{"formula": "hydroxylated wurtzite ZnO(0001), with 5.6 bridging OH per nm²", "case": "surface Zn atom (bonded to 4 O; 1.3 Å below the adsorbate-free surface's top heavy atom) beside the adsorbed product of the step O-H* + Sn(OMe)4 → O-Sn(OMe)3* + MeOH, coverage 0.92 per nm²", "xc": "HSE06 ΔSCF on r2SCAN+rVV10 geometries", "remark": "its lab check passed, but had no case like this; the slab has an unscreened polarization field; the slab's own field lowers the top's lines by roughly 0.2 eV against the substrate's; its calibration, in a metal, may not carry over; the product may have lower forms", "Zn 2p3/2 BE (vs. E_vac of the adsorbate-free surface, one-point calibration to experiment) [eV]": 1024.84}